When FeRh4ZnSnPb in I-4m2 is calculated with PBEsol, the density of states N(E) averaged over approximately E_F ± 0.4 eV is 0.677 states/eV per atom, the spin polarisation of the electronic states near the Fermi level is -55.17 %, the maximum zone-centre phonon frequency ω_max of the modelled cell is 224.1 cm^-1, the maximum atom-resolved spin moment is 3.162 Bohr magnetons and the ΔH_mix relative to FeRh4ZnPb2 (P4/mmm) and FeRh4ZnSn2 (P4/mmm) is 1.735 meV atom⁻¹.
When a titanium-for-zirconium substitution (Ti_{Zr}) in Sc2ZrS3 in P6_3/mmc (1 out of 6) is calculated with PBEsol, the density of states N(E) averaged over approximately E_F ± 0.4 eV is 0.483 states/eV per atom.
When neutral hydrogen in an interstitial position (H_{i}) in WB4 in P6_3/mmc (40-atom host supercell) is calculated with PBEsol, the density of states N(E) averaged over approximately E_F ± 0.4 eV is 0.097 states/eV per atom.
We ran PBEsol on neutral antisite rhodium on the gallium sublattice (Rh_{Ga}) in Y2RhGa6 in P-3 (27-atom host supercell) and found that its density of states N(E) averaged over approximately E_F ± 0.4 eV is 0.519 states/eV per atom.
We ran PBEsol on a titanium-for-scandium substitution (Ti_{Sc}) (site 2 of 3) in Sc5PtAu4 in P4/mmm (1 out of 20) and found that its density of states N(E) averaged over approximately E_F ± 0.4 eV is 0.847 states/eV per atom.
We ran r2SCAN on an arsenic-for-aluminum substitution (As_{Al}) (11-fold site) in delta-Pd2Al3 (1 out of 27) and found that its density of states N(E) averaged over approximately E_F ± 0.4 eV is 0.230 states/eV per atom.
We ran LDA on a neutral Mg-on-Ag antisite in MgAgF4 in P21/c (24-atom cell) and found that its density of states N(E) averaged over approximately E_F ± 0.4 eV is 0.352 states/eV per atom.
We ran HISS on Ca2MgPd3As4 in P-4m2 and found that its density of states N(E) averaged over approximately E_F ± 0.4 eV is 0.283 states/eV per atom.
We ran vdW-DF-cx on neutral antisite chromium on the tungsten sublattice (Cr_{W}) (site 2 of 3) in W3CrCN3 in P3m1 (32-atom host supercell) and found that its density of states N(E) averaged over approximately E_F ± 0.4 eV is 0.550 states/eV per atom.
We ran WC on neutral hydrogen in an interstitial position (H_{i}) in ordered Ba0.75Sr0.25Mg in P4/mmm (32-atom host supercell) and found that its density of states N(E) averaged over approximately E_F ± 0.4 eV is 0.848 states/eV per atom.
When a neutral zirconium vacancy (V_{Zr}) in ScZr2InN in P4/mmm (30-atom host supercell) is calculated with vdW-DF-cx, the density of states N(E) averaged over approximately E_F ± 0.4 eV is 0.569 states/eV per atom.
We ran PBEsol on a neutral Sn interstitial in LaSnSe in I4/mmm (30-atom cell) and found that its density of states N(E) averaged over approximately E_F ± 0.4 eV is 0.312 states/eV per atom.
We ran LAK on an antimony-for-tin substitution (Sb_{Sn}) in MgTi4SnC2 in P-6m2 (1 out of 4) and found that its density of states N(E) averaged over approximately E_F ± 0.4 eV is 0.491 states/eV per atom.
We ran r2SCAN+rVV10 on ordered Zr0.5Ti0.5Te2 in P2/m and found that its density of states N(E) averaged over approximately E_F ± 0.4 eV is 0.388 states/eV per atom.
When a neutral selenium vacancy (Vac_{Se}) (site 1 of 3) in W3VS5Se3 in Pm (24-atom host supercell) is calculated with rVV10, the density of states N(E) averaged over approximately E_F ± 0.4 eV is 0.373 states/eV per atom.
We ran r2SCAN+SOC on a neutral gallium vacancy (V_{Ga}) (4-fold site) in Ba2Au4Ga3Sn in P-4m2 (30-atom host supercell) and found that its density of states N(E) averaged over approximately E_F ± 0.4 eV is 0.452 states/eV per atom.
When neutral antisite molybdenum on the iridium sublattice (Mo_{Ir}) in WMoRu4Ir2 in Amm2 (32-atom host supercell) is calculated with r2SCAN+SOC, the density of states N(E) averaged over approximately E_F ± 0.4 eV is 0.731 states/eV per atom.
We ran PBEsol on Ni substituting for Al (site 2 of 3) in SrGa2Al6 in P4/mmm (1 in 24) (remark: doubtful) and found that its density of states N(E) averaged over approximately E_F ± 0.4 eV is 0.399 states/eV per atom.
We ran r2SCAN+rVV10+SOC on a gallium-for-aluminum substitution (Ga_{Al}) (site 6 of 6) in PtNiCu2Al6 in P3m1 (1 out of 24) (remark: doubtful) and found that its density of states N(E) averaged over approximately E_F ± 0.4 eV is 0.185 states/eV per atom.
We ran HSE06 on Cu substituting for Pt (site 1 of 4) in Pt9Zn2Sn in P4/mmm (1 in 18) and found that its density of states N(E) averaged over approximately E_F ± 0.4 eV is 0.491 states/eV per atom.
When a neutral In-on-Zr antisite in ZrInAl2 in I-4m2 (36-atom cell) is calculated with r2SCAN, the density of states N(E) averaged over approximately E_F ± 0.4 eV is 0.322 states/eV per atom.
When a neutral zirconium vacancy (V_{Zr}) in ZrPt5As in P4/mmm (28-atom host supercell) is calculated with HSE06, the density of states N(E) averaged over approximately E_F ± 0.4 eV is 0.193 states/eV per atom.
We ran r2SCAN on TiPd9Al2 in P4/mmm and found that its density of states N(E) averaged over approximately E_F ± 0.4 eV is 0.591 states/eV per atom.
When PtCoAl3 in P21/m is calculated with PBEsol, the density of states N(E) averaged over approximately E_F ± 0.4 eV is 0.515 states/eV per atom.